| Formula | Space group | System | Method | Ionization potential (IP) [eV] |
|---|---|---|---|---|
| Al₂PAs | I-42d, tetragonal | (110) surface plane, film 5.9 angstroms in thickness | r2SCAN meta-GGA | 5.66 |
| KCuTe | P6₃/mmc, hexagonal | (11-20) surface plane, film 8.8 angstroms in thickness | DFT (PBEsol) | 4.13 |
| Sc₃GaN₄ | C2/m, monoclinic | (010) surface plane, film 7.8 angstroms in thickness | rev-vdW-DF2 | 3.88 |
| delafossite ScAgO₂ | - | (11-20) surface plane, film 6.4 angstroms in thickness | r2SCAN meta-GGA | 4.98 |
| CsBeF₃ | P2₁2₁2₁, orthorhombic | (001) surface plane, film 19.4 angstroms in thickness | r2SCAN meta-GGA | 7.61 |
| Mg₂ZnSSe₂ | Cmc2₁, orthorhombic | (100) surface plane, film 18.5 angstroms in thickness | HISS+SOC | 6.98 |
| InAl₄N₅ | I-4, tetragonal | (100) surface plane, film 7.1 angstroms in thickness | HSE06 hybrid DFT | 6.47 |
| CsLiMgS2 | I-4m2 | (100) surface, 6.2 Å film | SCAN+rVV10 | 4.59 |
| YScO₄ | Cm, monoclinic | (010) surface plane, film 7.1 angstroms in thickness | vdW-DF3-opt1 | 4.51 |
| NpI3 | Cmcm | sheet, 1 layer | r²SCAN+D3(BJ) | 5.53 |
| RbCaCO₃F | P-6m2, hexagonal | (11-20) surface plane, film 10.2 angstroms in thickness | GAM | 5.34 |
| Na2Li2HfO4 | C2/m | (001) surface, 6.1 Å film | DFT (PBEsol) | 4.19 |
| β-silver gallate | - | (100) surface plane, film 5.5 angstroms in thickness | DFT (PBEsol) | 5.83 |
| Pb4SSe2Te | R3m | (11-20) surface, 4.3 Å film | r2SCAN meta-GGA | 4.97 |
| CdMn₂Br₆ | P-31m, trigonal | sheet, 2 ML | DFT-LDA | 6.14 |
| cadmium monoxide | P6₃/m, hexagonal | (0001) surface plane, film 3.7 angstroms in thickness | vdW-DF2 | 6.38 |